Computed values

TbPtSb (space group F-43m) was studied in BEEF-vdW, where its formation energy equals -1.11 eV/atom.